When rhombohedral Mg<sub>2</sub>SeTe (R3m, #160) is calculated with r2SCAN (remark: without LO-TO splitting), the top optical phonon is 300 cm⁻¹.
When tetragonal MgAuTa<sub>2</sub> (P4/mmm, #123) is calculated with HSE06 (remark: without LO-TO splitting), the top optical phonon is 287 cm⁻¹.